Task: estimate the r2SCAN+rVV10 result for LaFeC [Fmmm].
Answer: electric field gradient V_zz at La -10.4 ×10²¹ V/m², (V_xx − V_yy)/V_zz at the La site 0.38, magnitude of e²qQ/h at the La site 51.6 MHz, highest La NQR frequency 10.9 MHz, electric field gradient V_zz at Fe -1.32 ×10²¹ V/m² and (V_xx − V_yy)/V_zz at the Fe site 0.48

Q: What does r2SCAN+rVV10 give for RbHg2UCl6 [P-3m1]?
A: The avg. Bader vol. (Rb) is 27.9 Å3, the avg. Bader vol. (Hg) is 46.8 Å3, the avg. Bader vol. (U) is 17.2 Å3 and the avg. Bader vol. (Cl) is 32.3 Å3.